DFT-r2SCAN gives an O atom (bonded to 2 In and 1 Ga; 3.20 Å from the defect) at an O vacancy (charge +2; the missing O was bonded to 2 In, 1 Ga and 1 Zn; nearest metals Ga at 2.2 Å, In at 2.3 Å, In at 2.6 Å, Zn at 3.7 Å and Zn at 3.7 Å) in amorphous InGaZnO4 of low density (5.53 g/cm³) (remark: not checked against measurements; a learned potential made the glass; includes a lasting rearrangement of the glass; without the cell's charged background, about 0.2 eV higher per unit of positive charge; with the core hole its sign may differ) a ΔE<sub>B</sub>(O 1s, initial state) with respect to the pristine-film O average of -0.12 eV and an O 1s BE shift (initial state only, same atom, defective minus pristine) of -0.01 eV.